Computed values

Within full matrix elements in PBEsol, on HSE06's bands, monoclinic S2Te (C2, monoclinic) (carriers: electrons) is found to have an electron mobility from full matrix elements of 19 cm²/(V s).